First-principles data

| Compound | Symmetry | Case | Functional | Remark | Result |
|---|---|---|---|---|---|
| monoclinic zirconium(IV) oxide | P21/c, #14 | Ba replacing Zr, total spin moment of 0 μB in the 0 charge state and 1 μB in the -1 charge state | DFT-HSE06 | one charge is never the lowest (negative U); such values missed their lab check | effective phonon energy at charge 0, 0/-1 configuration coordinate 56 meV; effective phonon energy at charge -1, 0/-1 configuration coordinate 35 meV |
| monoclinic HfO2 | P21/c | Ba on Hf's site next to F on O's site, on the O site with 3 Hf neighbours at a mean 2.08 Å, net spin 1 μB at charge +2 and 0 μB at charge +1 | DD-r2SCAN | such values missed their lab check | effective phonon energy at charge +2, +2/+1 configuration coordinate 25 meV; E(q = +1, Req of q = +2) − E(q = +1, Req of q = +1) 1.55 eV; electron–phonon coupling strength (Huang–Rhys factor) in charge state +1, from the geometry of charge state +2 48; effective phonon energy at charge +1, +2/+1 configuration coordinate 29 meV; FWHM at 0 K of the luminescence from electron capture by a centre of charge +2 0.58 eV |
| HfZrO4 | Pc | La on Zr's site, net spin 2 μB at charge +1 and 1 μB at charge 0 | DFT-r2SCAN | the same atoms are lower as another defect; one charge would lose its carrier to a band; such values missed their lab check | effective phonon energy at charge +1, +1/0 configuration coordinate 24 meV; E(q = 0, Req of q = +1) − E(q = 0, Req of q = 0) 0.90 eV; electron–phonon coupling strength (Huang–Rhys factor) in charge state 0, from the geometry of charge state +1 23; effective phonon energy at charge 0, +1/0 configuration coordinate 31 meV; FWHM at 0 K of the luminescence from electron capture by a centre of charge +1 0.43 eV |